Compound & Symmetry & Method & Remark & Surface energy per unit area [J/m2] \\
\hline
AlSi5B23 (1-11) & P1, #1 & r2SCAN+rVV10 & may be polar & 2.3 \\
tetragonal Cu3AsS4 (112) & - & r2SCAN+rVV10 & - & 0.5 \\